Calculated properties

| Compound | Space group | System | Theory | Remark | Formation energy [eV] |
|---|---|---|---|---|---|
| L12 AuCu3 | Pm-3m | neutral Au vacancy defect (Vac(Au)), supercell of 32 atoms, under copper-rich conditions | GGA-PBEsol | - | 1.58 |
| Ba2 O9 Sr1 Ti3 | P4mm | neutral O vacancy defect (Vac(O)) (site 2 of 6), 30-atom supercell, referenced to the pure elements | r²SCAN | doubtful: it includes the strain energy of another functional's geometry | 5.76 |
| Ni1 Pt1 Si2 | Pmc21 | neutral Pt on the Ni site (Pt(Ni)), 32-atom supercell, referenced to the pure elements | AM05 | doubtful: it includes the strain energy of another functional's geometry | -0.14 |
| Hf1 W4 Zr1 | F-43m | neutral Zr on the Hf site (Zr(Hf)), 24-atom supercell, referenced to the pure elements | revPBE | doubtful: it includes the strain energy of another functional's geometry | 0.08 |
| PdSe2 (palladium diselenide) | Pbca | neutral Se on the Pd site (Se(Pd)), supercell of 24 atoms, under selenium-rich conditions | optB88-vdW | doubtful: it includes the strain energy of another functional's geometry | 1.85 |
| Cd2 Hg1 S2 Se1 | P3m1 | neutral S vacancy defect (Vac(S)) (next to 4 Cd), 24-atom supercell, referenced to the pure elements | revPBE | doubtful: it includes the strain energy of another functional's geometry | 2.40 |
| C1 N1 Nb2 | R-3m | neutral N vacancy defect (Vac(N)), 28-atom supercell, referenced to the pure elements | PET-OMAD-S (machine-learned potential) | - | 1.59 |
| B-tantalum pentoxide | C2/c | neutral O vacancy defect (Vac(O)) (site 1 of 3), supercell of 28 atoms, under tantalum-rich conditions | PET-OMat-S+D3(BJ) (machine-learned potential) | - | 2.43 |
| Cu2 I1 N2 Sc1 | P-6m2 | neutral Cu vacancy defect (Vac(Cu)), 24-atom supercell, referenced to the pure elements | GGA-PBEsol | - | 1.06 |
| SiGe | P1 | neutral O interstitial, 32-atom cell, Si-rich | GGA-PBE | doubtful: it includes the strain energy of another functional's geometry | -2.65 |
| Al3 Be2 Ga1 O8 | Pm | neutral Al vacancy defect (Vac(Al)) (site 1 of 3), 42-atom supercell, referenced to the pure elements | r²SCAN | doubtful: it includes the strain energy of another functional's geometry | 12.86 |
| Al4 In1 | I4/mmm | neutral B at an interstitial site (B(i)), supercell of 25 atoms, under indium-rich conditions | GGA-PBE | - | 1.01 |
| Ge2 Pd1 Pt1 | P21 | neutral Pt on the Ge site (Pt(Ge)) (7-fold site), 32-atom supercell, referenced to the pure elements | GGA-PBEsol | - | 0.25 |
| delafossite CuRhO2 | R-3m | neutral O vacancy, under +3% of biaxial strain in the (0001) plane, 28-atom cell, from the pure elements | GGA-PBEsol | - | 2.97 |
| kyanite (Al2SiO5) | P-1 | neutral Si vacancy (site 1 of 2), 32-atom cell, from the pure elements | PBE+D3 | doubtful: it includes the strain energy of another functional's geometry | 14.82 |
| Ag1 As1 Hg1 S3 | Cc | neutral Hg vacancy defect (Vac(Hg)), 36-atom supercell, referenced to the pure elements | GGA-PBE | doubtful: it includes the strain energy of another functional's geometry | 2.15 |